Calculations on the reaction Co(iPr-amd)2* → Co(CH3CH(CH3)NC(CH3)NC(CH3)CH3)(iPr-amd)* + H* on Co/Si-terminated CoSi(100) precovered with 2.6 CH3 per nm² (1.56 nm² cell, iPr-amd: N,N'-diisopropylacetamidinate) with RPBE//rev-vdW-DF2 (remark: the barrier may be far too high, as the path may not begin at the reactant's lowest pose; may be bound too weakly, as this method favours another spin; it binds differently on the clean surface) yield a change in transition-state energy from the clean surface, with both energies relative to the gas of 1.42 eV.
Calculations on Ir(CH2CHCH2)(CO)3(ads) → Ir(CH2CHCH)(CO)3(ads) + H(ads) on Ir(211) at a CO precoverage of 7.7 nm⁻² (1.82 nm² cell) with rev-vdW-DF2 (remark: this method missed its lab check on clean surfaces' barriers; only an estimate, as no saddle converged; it binds differently on the clean surface) yield a change in transition-state energy from the clean surface, with both energies relative to the gas of 1.53 eV.
With r2SCAN+rVV10//rev-vdW-DF2, we obtain for H2O2* → OOH* + H* on Rh(111) at a MeCp precoverage of 1.9 nm⁻² (1.57 nm² cell) (remark: the same calculation in rev-vdW-DF2 missed its lab check on clean surfaces' barriers; the slab's lower magnetic state isn't used; the clean surface's value is doubtful; the clean surface's cell may differ in width) a change in transition-state energy from the clean surface, with both energies relative to the gas of 0.03 eV.
With RPBE//rev-vdW-DF2, we obtain for the reaction HI* → H* + I* on Ru(0001) precovered with 1.9 chd per nm² (1.59 nm² cell, chd: 1,3-cyclohexadiene) (remark: the clean surface's value is doubtful; the saddle is mainly another motion than the bond's breaking; the clean surface's cell may differ in width) a change in transition-state energy from the clean surface, with both energies relative to the gas of 0.28 eV.
With rev-vdW-DF2, we obtain for the reaction SiH3CH3* → CH3* + SiH3* on Ni/Si-terminated NiSi(111) precovered with 1.9 Me-amd per nm² (1.54 nm² cell, Me-amd: N,N'-dimethylacetamidinate) (remark: this method missed its lab check on clean surfaces' barriers; the barrier may be too high, as the path starts above the reactants' lowest state; the layer rearranges into a higher form than its reference, and a lower one may exist; the search may have missed a lower arrangement of the layer; the clean surface was searched harder than the layer; only an estimate, as no saddle converged; the clean surface's cell may differ in width; it binds differently on the clean surface) a change in transition-state energy from the clean surface, with both energies relative to the gas of 0.43 eV.
With RPBE//rev-vdW-DF2, we obtain for the reaction Cu(dmap)2* → Cu(dmap)* + dmap* on Al-terminated θ-CuAl2(001) precovered with 15.9 Al per nm² (1.83 nm² cell, dmap: 1-dimethylamino-2-propoxide) (remark: the surface itself rearranges; the clean surface was searched harder than the layer; it binds differently on the clean surface; the clean surface's value is doubtful) a change in transition-state energy from the clean surface, with both energies relative to the gas of 0.26 eV.
With rev-vdW-DF2, we obtain for the reaction MoCp(CO)2(NO)* + O* → Mo(cyclo[CCHCHCHCH])(CO)2(NO)* + OH* on Mo(110) precovered with 4.6 O per nm² (1.75 nm² cell) (remark: this method missed its lab check on clean surfaces' barriers; the barrier may be too high, as the path starts above the reactants' lowest state; the clean surface's cell may differ in width) a change in transition-state energy from the clean surface, with both energies relative to the gas of 0.65 eV.
Calculations on the reaction H2* + O* → OH* + H* on Si-terminated Mo3Si(110) precovered with 14.8 Si per nm² (1.35 nm² cell) with optB88-vdW//rev-vdW-DF2 (remark: the same calculation in rev-vdW-DF2 missed its lab check on clean surfaces' barriers; the layer has a lower arrangement that the search missed; the barrier may be too high, as the path starts above the reactants' lowest state; the surface itself rearranges; a lower path, on which other bonds change too, may exist; it binds differently on the clean surface) yield a change in transition-state energy from the clean surface, with both energies relative to the gas of 0.64 eV.